chalcopyrite CdSnAs2 ((001) in-plane biaxial strain of -1.5%) was studied in r²SCAN, where its cell volume per atom equals 28.0 Å3/atom.
Within LAK, WSb2 in Pa-3 is found to have a formation energy per atom of 0.95 eV/atom.
C12H12S4 in P2_1/c (under an applied pressure of 3 GPa) was studied in HSE06+D3(BJ), where its computed E_gap equals 2.02 eV.
ordered Mo0.5W0.5B2 in R3m was studied in PET-OMat-S (machine-learned potential), where its total energy minus that of the R-3m configuration in which 14% of pairs are unlike equals -1.082 meV/atom.
K2NiF4-type Ca2GeO4 (+1% strain applied along the [110] axis) was studied in HSE, where its lattice parameter a equals 3.751 Å, its lattice parameter c equals 11.68 Å, its crystal density equals 4.381 g/cm^3, its avg. NN distance r_NN equals 1.988 Å, its shortest center-to-vertex distance in the Ca coordination polyhedron equals 2.264 Å and its distance from Ca to its farthest first-shell neighbor equals 2.673 Å. In the lab, unstrained Ca2GeO4 (K2NiF4 type, I4/mmm) shows a = 3.7, c = 11.88 Å (298 K, X-ray powder diffraction) and a density of 4.42 g/cm³ (298 K, X-ray density, X-ray powder diffraction).
Within HSE, TiIn in P4/mmm is found to have a density of electronic states g(E) within roughly 0.2 eV on either side of the Fermi level of 0.601 states/eV per atom and a Fermi-surface average of v_F of 4.628 10⁵ m/s.
Within HSE12s, Li3In in I4/mmm (on the lattice of Pd3In) is found to have a single-crystal elastic constant C44 of 43.03 GPa.
LaMnTiPb2 in I-4m2 was studied in MACE-MPA-0 (machine-learned potential) (remark: not the ground state; without LO-TO splitting), where its top zone-centre optical mode equals 193 1/cm.
Sr2TaO4 in I4/mmm was studied in MACE-MPA-0 (machine-learned potential), where its formation energy per atom equals -2.97 eV/atom.
LiVRhTl in F-43m was studied in GGA-PBEsol (remark: doubtful), where its static ε_r equals 60.1.
Within PET-OMat-S (machine-learned potential), FeCoNi6 in P4/mmm (remark: without LO-TO splitting) is found to have a top zone-centre optical mode of 276 1/cm.
Within r²SCAN, BeMnSe2 in I-42d (remark: doubtful: two programs disagree under PBEsol) is found to have an electron effective mass of 2.53 m_e.
LaPt2Al2 in P4/nmm was studied in SevenNet-0 (machine-learned potential), where its formation energy per atom equals -1.14 eV/atom.
ordered Cu2Si0.25Ge0.75S3 in P1 was studied in GGA-PBEsol, where its formation energy per atom equals -0.35 eV/atom.
Within MS2, ordered Ga0.5Al0.5P0.5As0.5 in Pmm2 (-3% equibiaxial strain in (001), other strain components zero) is found to have a strain energy per atom of 24.88 meV/atom and an average of the two in-plane principal stresses (tension taken as positive) of -6.499 GPa.
Sr2PtLi in R3m was studied in r²SCAN (remark: doubtful), where its Fermi-surface average of v_F equals 4.383 10⁵ m/s.
Ba2SrCaSe3S in P1 was studied in GGA-PBEsol, where its cell volume per atom equals 30.4 Å3/atom.
Zr4VCrN6 in C2/m was studied in HSE, where its density of electronic states g(E) within roughly 0.4 eV on either side of the Fermi level equals 0.191 states/eV per atom, its spin polarisation in the vicinity of the Fermi level equals -24.48 % and its maximum spin magnetic moment on a single atom equals 2.074 μB.
BaPb2Te3 in P-3m1 ((0001) in-plane biaxial strain of +1%) was studied in DFT-LDA, where its electron effective mass equals 0.17 m_e.
Within SOGGA11-X, KTlBr2 in R-3m is found to have a single-crystal elastic constant C33 of 24.74 GPa, a single-crystal elastic constant C44 of 12.33 GPa, a Voigt-Reuss-Hill Poisson ratio ν_VRH of 0.316, a polycrystalline longitudinal sound velocity of 2.511 km s⁻¹, a speed of sound (shear waves, polycrystal) of 1.302 km s⁻¹ and a Debye temperature from elastic constants of 129.3 K.
AlB2-type TiB2 in P6/mmm was studied in GGA-PBEsol, where its formation energy per atom equals -1.12 eV/atom. In the lab, it shows a formation enthalpy of -76.14 kcal/mol (298 K, direct synthesis calorimetry).
Within v2-sregTM, Ba4TiRuO8 in Cmmm (-1% strain applied along the [010] axis) is found to have a maximum spin magnetic moment on a single atom of 1.342 μB.
Within GGA-PBEsol, Ta3W2Mo in Cmmm ((100) in-plane biaxial strain of +1%) (remark: doubtful) is found to have a strain energy per atom of 3.104 meV/atom.
Within r²SCAN, Ta2MoO8 in Cmm2 (remark: doubtful) is found to have an electron effective mass of 2.77 m_e.